With MS2, we obtain for Ag₇Ni₂Sn₂Sb in #164 (at 12 GPa) a computed band gap of 0.00 eV.
In the lab, Zn2SiO4 (willemite, R-3) shows a formation enthalpy of -2.423 eV/atom (298 K). Calculations on Zn₂SiO₄ in #122 with r²SCAN yield a formation energy of -2.28 eV per atom.
Calculations on CsCl-type CuTi with PBEsol yield a bulk modulus of 142 GPa.
Calculations on WMo₃VC₅ in #38 with PET-OMat-S (machine-learned potential) yield a volume of 10.2 Å³ per atom.
With PBE0, we obtain for Li2CdTe2 in P21/m (at 1.5 GPa) a computed band gap of 2.27 eV.
With BEEF-vdW, we obtain for FeCo₂Ge₄ in #12 (+2.4% biaxial strain in the (001) plane, other dimensions held) a density of states within about 0.2 eV of the Fermi level of 0.477 states/eV per atom, a spin polarisation near the Fermi level of -16.18 % and a largest spin moment on one atom of 0.441 μB.
With PBEsol, we obtain for NiIn₅ in #140 a volume of 21.5 Å³ per atom.
With r2SCAN+SOC, we obtain for Nb₂SSeTe₂ in #156 (on the lattice of Mo2SSeTe2) a density of states within about 0.4 eV of the Fermi level of 0.845 states/eV per atom.